Simulation summary

When PdAu2Ag2Sb [P-4m2] is calculated with DFT (LDA), the electronic density of states near the Fermi level (within about 0.2 eV) is 0.417 states/eV per atom.
When Pd2NiGe2Si [P-4m2] (-1.2% biaxial strain in the (001) plane) is calculated with DFT-PBE, the electronic density of states near the Fermi level (within about 0.2 eV) is 0.293 states/eV per atom.